DFT results

Within r²SCAN+rVV10 with HSE06 band edges, V_Ga in β-GaTe (in the growth that favours it most) (remark: further charges may be stable) is found to have a formation energy for EF in the middle of the band gap of 1.17 eV.